Calculated properties

an O vacancy with added N near the interface of amorphous Al2O3 on amorphous InGa3Zn2O8, 0.8 Å into the amorphous InGa3Zn2O8 from interface 2
functional: DFT-HSE06
remark: one site in one model; shallow levels aren't counted; the passivant doesn't stay bonded at the defect; includes a wider rearrangement of the stack; a more oxidized form may be more stable
stable charge with the Fermi level at the VBM of amorphous InGa3Zn2O8: 5 e

N on O's site near the interface of amorphous HfO2 on amorphous InGa3Zn2O8, 0.1 Å into the amorphous InGa3Zn2O8 from interface 1, at a site bonded to 2 Hf + 1 In
functional: DFT-r2SCAN
remark: one site in one model; shallow levels aren't counted; includes a wider rearrangement of the stack; a more oxidized form may be more stable
stable charge with the Fermi level at the VBM of amorphous InGa3Zn2O8: 5 e
stable charge with the Fermi level at the CBM of amorphous InGa3Zn2O8: 3 e